First-principles data

formula; symmetry; system; method; workfunction [eV]
NbV3C2; Imma; (010) surface; r2SCAN; 3.49
(111) Ni21V2B6 surface; Fm-3m; spin polarization neglected; r2SCAN; 5.01